DD-RSH-CAM predicts that the Mn interstitial (Mn(i)) in normal spinel MgAl2O4 (remark: a lower state may be missing; this method missed its lab check on levels) has a zero-phonon line for electron capture in charge state +3 of 6.46 eV, a structural relaxation energy after a defect of charge +3 captures an electron of 2.03 eV, a mean energy of the phonons coupled to electron capture by a center of charge +3 of 78 meV, a classical ΔE_b for nonradiative electron capture at charge +3 of 2.42 eV, an emission maximum assuming radiative electron capture by a center of charge +3 of 4.43 eV and a full width at half maximum of the emission band at room temperature for electron capture at charge +3 of 0.98 eV.
CCSD(T)//ωB97X-D3(BJ) gives the gas-phase dissociative electron attachment e⁻ + BMe2(StBu) → BMe2⁻ + StBu (remark: not checked against measurements) a minimum energy thermochemically required for the reaction at 0 K of 4.37 eV.
r2SCAN ΔSCF on r2SCAN+rVV10 geometries predicts that a surface N atom (bonded to 3 Al, and to C of the adsorbate; 0.2 Å above the adsorbate-free surface's top heavy atom) beside intact adsorbed hexafluoroacetylacetone (enol) on clean (10-10)-oriented AlN surface (adsorbed at a surface density of 1.08 × 10¹⁴ per cm²) (remark: its lab check passed, but had no case like this; at best metastable, as a reacted form is lower) has a N 1s core ionization energy (relative to the vacuum level of the surface with no adsorbate, calibrated using one experimental peak) of 402.65 eV, a ΔBE(N 1s) vs. the substrate peak of 1.54 eV, a N 1s BE shift from the substrate line (initial-state part only) of 1.31 eV and a final-state (screening) contribution to the N 1s binding energy shift from the substrate line of 0.23 eV.
DFT (r2SCAN) gives a pair made of Be replacing Ga and Hf replacing Ga (BeGa–HfGa) in β-Ga2O3 (space group C2/m) (energetically preferred configuration in each charge state) (remark: not checked against measurements) a relaxation volume ΔV_rel of the +1 charge state, Fermi energy at the valence band edge of 0.7 Å3 and a charge-state +1 relaxation volume, Fermi level pinned to the conduction band edge of 7.9 Å3.
DFT (r2SCAN) gives a pair made of a N substitutional and the O interstitial (N(Si)–O(i)) in c-Si (M_tot = 1 μ_B at q = 0, M_tot = 0 μ_B at q = -1) (remark: this method missed its lab check) a (0/-1) CTL above the VBM of 0.73 eV and a (0/-1) CTL below the CBM of 0.05 eV.
DD-r2SCAN gives N replacing O (NO) in theta-Al2O3 (space group C2/m) (3-coordinate O site, mean O–Al bond length 1.83 Å, spin-only moments 0 μB (charge +3) and 1 μB (charge +2)) (remark: it has rearranged away from the named sites; the same atoms are lower as another defect; a lower electronic state was found; such values missed their lab check) a reorganisation energy λ for q = +3, starting at the q = +2 equilibrium geometry of 2.20 eV and a reorganisation energy λ for q = +2, starting at the q = +3 equilibrium geometry of 5.68 eV.
PBE0-D3(BJ)//ωB97X-D3(BJ) gives the electron-induced dipolar dissociation of gaseous TaCl4(NiPr2) into Cl⁻ and TaCl3(NiPr2)⁺ (remark: not checked against measurements) a minimum energy thermochemically required for the reaction at 0 K of 6.30 eV.
r2SCAN+rVV10 predicts that a single In adatom at a close-packed step of fcc Co(100) has an E(step foot) − E(terrace) of -0.613 eV.
LAK on r2SCAN geometries gives cubic BN (F-43m) with Si on 6.25% of the N sites (5.3×10²¹ cm⁻³) (periodic array of neutral dopants, at the undoped r2SCAN lattice, site symmetry -43m, no spin-orbit coupling) (remark: not checked against measurements; another form is close in energy, and other methods may prefer it; its carriers are neither clearly free nor bound; the valence band edge is ill-defined) a calculated VBM-referenced mean energy of the in-gap impurity band (IB) for majority spin of 1.32 eV, a calculated energy of the in-gap impurity band bottom in the majority-spin channel with respect to the valence band edge of 0.91 eV, a calculated top of the majority-spin in-gap impurity band relative to the VBM of 1.89 eV, a fractional occupation of the majority-spin impurity band in the band gap of 100 %, a Si character of the majority-spin in-gap impurity band of 27 % and a fraction of the majority-spin in-gap impurity band localized on the nearest neighbors of Si of 32 %.
DFT (r2SCAN) predicts that an O atom (bonded to 4 In; 2.99 Å from the defect) at interstitial H (charge +1; as a hydroxyl; nearest metals In at 2.7 Å, In at 2.7 Å, In at 2.8 Å, Ga at 3.0 Å and Ga at 3.4 Å) in amorphous ternary oxide containing indium and gallium in a mole ratio of 1 to 1 (remark: not checked against measurements; a learned potential made the glass; without the cell's charged background, about 0.2 eV higher per unit of positive charge; with the core hole its sign may differ) has an initial-state oxygen 1s core-electron binding energy minus its mean value in the film without defects of 0.65 eV and an initial-state O 1s core-level shift (CLS) from the same atom's binding energy in the pristine structure of 0.32 eV.
binary-encounter-Bethe (BEB) theory on G0W0 levels//ωB97X-D3(BJ) gives gaseous ScCl2(OMe) (name: dichloro(methoxo)scandium) (remark: not checked against measurements) an electron-impact TICS at 100 eV of 14.7 Å², an electron-impact TICS at 200 eV of 11.7 Å², an electron-impact TICS at 500 eV of 6.86 Å² and an electron-impact TICS at 1000 eV of 4.16 Å².
HISS gives an interface-near V_Si beneath pseudomorphically strained Ge on Si(001) (3.4 Å on the Si side of interface 1, site bonded to 4 Si atoms) (remark: one site in one model; one charge is only metastable; a nearby site is lower; a lower state of another sort isn't counted; the defect moves or rebonds away from this site; the same calculation in HSE06 missed its lab check) a trap energy E_T − E_V for the 0/-1 transition, referenced to the Ge valence band of -0.12 eV.
TASK on r2SCAN+rVV10 geometries gives an MFM capacitor at V = 0 (film: Pca21 Hf0.5Zr0.5O2 (001), both electrodes: Mo (110)) (8 cation planes thick, ordered alloy, bcc Mo strained to fit the film, abrupt single-domain model, polarization counted from cubic fluorite, with 1/2 O added and 1/2 H added for each outermost cation at its top interface, at the bottom electrode) (remark: the same calculation in r2SCAN+rVV10 missed its lab check; includes any change in the interface's bonding) an n-type SBH difference between polarization states (away from minus toward the electrode) of 0.08 eV.
r2SCAN+rVV10//rev-vdW-DF2 gives OH* on Rh(111) bearing 2.5 pre-adsorbed N,N′-dimethylacetamidinate (Me-amd) ligands per nm² (1.57 nm² cell, Me-amd: N,N'-dimethylacetamidinate) (remark: the same calculation in rev-vdW-DF2 missed its lab check on clean surfaces; the slab's lower magnetic state isn't used) a formation energy relative to H2O(g) and H2(g) of -0.19 eV.
ωB97M-V/SMD//B3LYP-D4 predicts that the reaction H2O2 + Ti(OH)3(NHTiF3) → TiF3(OOH) + Ti(OH)3(NH2) in aqueous solution (1 M in pure H2O, no dissociation, no explicit solvent waters) (remark: checked against only a few measurements) has a ΔG_rxn at 25 °C of -83.3 kJ mol⁻¹ and an electronic reaction energy of -94.9 kJ mol⁻¹.
PBEsol on rescaled r2SCAN geometries predicts that a free-standing 0.86 nm diameter [110] nanowire of Nb3Al (space group Pm-3n) (24 atoms per repeat, as Al6Nb18) (remark: functionals differ widely on its moments) has a maximum atomic magnetic moment of 0.05 μ_B, a min. on-site moment μ_min (negative if antiparallel to μ_max) of 0.00 μ_B and a summed site magnetic moments Σm_i per 24-atom cell of 0.09 μ_B.
LAK on r2SCAN geometries predicts that an O atom (bonded to 3 In and 1 Ga at 1.97 to 2.27 Å) in amorphous ternary oxide containing indium and gallium in a mole ratio of 2 to 1 (quenched structure 4, no defects) (remark: such values missed their lab check; a learned potential made the glass) has a nuclear quadrupole coupling constant C_Q of ¹⁷O of 2.60 MHz.
ωB97M-V/SMD//B3LYP-D4 with no outer waters and a literature proton hydration energy gives the ionization equilibrium [Hg(HSO4)(H2O)5]⁺ ⇌ H⁺ + [Hg(SO4)(H2O)5] in aqueous media (ligand, in any protonation state: sulfate) (remark: this method missed its lab check; the method's mean absolute error on like measurements is 4.1 log units) a pKa value at 25 °C of -3.3 and a ΔG°_rxn(25 °C) of -18.6 kJ mol⁻¹.
DFT (r2SCAN) predicts that P substituted for Ni at the Σ3 (111)[1-10] STGB in cubic fluorite-type NiSi2 (one impurity atom per 0.88 nm²) (remark: not checked against measurements; the solute relaxes over 1 Å off that site) has a min E_seg vs. substitutional solute in bulk NiSi2 (E_seg < 0: segregation favored) of -1.87 eV.
r2SCAN+rVV10 predicts that a shorted capacitor of polar (Pca21) Hf0.5Zr0.5O2 (001) between Ta-ended TaN(111) electrodes (8 cation planes thick, ordered alloy, rock-salt TaN strained to fit the film, abrupt single-domain model, polarization counted from cubic fluorite, with 1/2 O added and 1/2 H added for each outermost cation at its top interface, polarized away from the top interface) (remark: not checked against measurements; an electrode reconstructed; an electrode reconstructed in the reference capacitor; includes any change in the interface's reconstruction) has an interfacial OH formation energy relative to the stoichiometric interface, with O2 and H2 at 0 K and no corrections of -5.62 eV per OH added.
hybrid DFT (HSE06) gives the Mn interstitial (Mn(i)) in zincblende GaAs (in the lowest-energy configuration along its migration path) (remark: a rival form or path lies close; the same calculation in r2SCAN missed its lab check) a lowest eigenvalue of the elastic dipole tensor in charge state +1, with the Fermi level at the VBM (positive for lattice expansion) of 5.2 eV, an intermediate principal double-force moment of the defect (elastic dipole, positive = expansive), charge +1, Fermi level at the top of the valence band of 7.6 eV and a largest eigenvalue of the defect force-dipole tensor at charge +1, with the Fermi level at the valence band edge (positive when the defect expands the lattice) of 10.6 eV.
DD-PBE0 on HSE06 geometries predicts that Mn replacing Ga (MnGa) in hexagonal GaN (charge +1, spin 3/2, about Cs symmetry, nucleus: Ga with 4 N at 1.93 to 1.95 Å, 3.23 Å from the atom with the most spin, mean of 2 alike) has a ⁶⁹Ga quadrupole coupling constant of 7.31 MHz and an integrated spin magnetization in the atom's Voronoi volume of 0.014 electrons.
DFT (PBEsol) predicts that the open step along [11-2] on the Ti-ended (111) surface of TiN (space group Fm-3m) ((7 11 9) vicinal, unreconstructed one-layer step, 13.4 Å wide terraces, PBEsol lowest-energy edge termination at midpoint chemical potentials, least-coordinated Ti having 3 neighbours, Δn(N) = +1 per period vs. bulk and terraces) has a step relaxation energy per period (unrelaxed minus relaxed) of 630 meV, a number of extra broken bonds per step period relative to the terraces (2.53 Å cutoff) of 0.00, a period along the step edge of 5.16 Å and a ledge height of 2.43 Å.
BEEF-vdW on rev-vdW-DF2 geometries predicts that an ordered monolayer of the alcohol C10H5F17O (R-OH → RO* + ½ H2, R = 1H,1H,2H,2H-perfluorodecyl) on (111) face of bare silver (packing density 2.78 molecules/nm², 1 per supercell) (remark: this kind of calculation missed its lab check; such changes were mostly too negative) has a ΔΦ of 0.05 eV.